First-principles data

Formula & System & Theory & Remark & Decadic logarithm of the forward rate coefficient in s⁻¹ at 200 °C & Decadic logarithm of the forward rate coefficient in s⁻¹ at 300 °C & Decadic logarithm of the forward rate coefficient in s⁻¹ at 400 °C & Common logarithm of the reaction probability per surface collision from the gas phase at 300 °C, layer blocking not included \\
\hline
reaction Ru(EtCp)(dmpd)* → Ru(EtCp)* + dmpd* on Ru(10-15) precovered with 11.8 H per nm² & 1.69 nm² cell, dmpd: 2,4-dimethylpentadienyl & harmonic transition-state theory on optB88-vdW//rev-vdW-DF2 & the same calculation in rev-vdW-DF2 missed its lab check on clean surfaces' barriers; may be too fast, as any rise to the separated fragments isn't counted & 8.5 & 9.3 & 9.9 & 0.0 \\